First-principles data

Calculations on a neutral H interstitial defect in monoclinic Sr6AgIn (C2/m) (32-atom cell) with MS0 yield a DOS near EF (about ±0.4 eV) of 0.879 states/eV per atom.
Calculations on hexagonal Co3N (P6_322) with SCAN+rVV10 yield a DOS near EF (about ±0.4 eV) of 0.918 states/eV per atom, a near-EF spin polarization of -62.34 % and a max. atomic spin moment ms of 1.254 Bohr magnetons.
Calculations on Al replacing Ni in tetragonal Nb2PtNi (P4/mmm) (1 in 8) with HSE06 yield a DOS near EF (about ±0.4 eV) of 0.487 states/eV per atom.
With HLE17, we obtain for monoclinic TiAg4 (C2/m) a DOS near EF (about ±0.4 eV) of 0.845 states/eV per atom.
With r2SCAN, we obtain for a neutral H interstitial defect in tetragonal Ba4Mg5La (P4/mmm) (40-atom cell) a DOS near EF (about ±0.4 eV) of 0.910 states/eV per atom.
Calculations on a neutral Pd-site vacancy in rhombohedral Pd2Te3 (R-3m) (35-atom cell) with r2SCAN yield a DOS near EF (about ±0.4 eV) of 0.525 states/eV per atom.
Calculations on a neutral Au-site vacancy (site 1 of 3) in trigonal Ni3Au3InSn5 (P3m1) (36-atom cell) with HSE06 yield a DOS near EF (about ±0.4 eV) of 0.362 states/eV per atom.
With rev-vdW-DF2, we obtain for L12 Pt3Ag (Pm-3m) a DOS near EF (about ±0.4 eV) of 0.879 states/eV per atom.
Calculations on a neutral Fe-site vacancy in tetragonal FeIr4Al3 (P4/mmm) (32-atom cell) with PBEsol yield a DOS near EF (about ±0.4 eV) of 0.333 states/eV per atom, a near-EF spin polarization of -21.03 %, a total magnetic moment per cell of 12.54 Bohr magnetons and a max. atomic spin moment ms of 3.172 Bohr magnetons.
With r2SCAN, we obtain for α-Sn (Fd-3m) a DOS near EF (about ±0.4 eV) of 0.050 states/eV per atom.
Calculations on Ge replacing C in cubic Yb3InC (Pm-3m) (1 in 7) with optPBE-vdW yield a DOS near EF (about ±0.4 eV) of 1.248 states/eV per atom.
With EV93, we obtain for Sr replacing Ca (8-fold site) in triclinic Ca3RhZn3 (P-1) (1 in 12) a DOS near EF (about ±0.4 eV) of 0.599 states/eV per atom.